ZrTaSiGe [Pmmm] by DFT-r2SCAN -> cell volume per atom 17.4 Å³/atom